Computed values

Within PBEsol, a single Pd adatom at an A step (with a square microfacet) of Ti(0001) is found to have a shortest distance to an Ti atom at the bottom of the step of 2.54 Å and a magnitude of the Hirshfeld spin moment at the step's foot of 0.00 Bohr magnetons.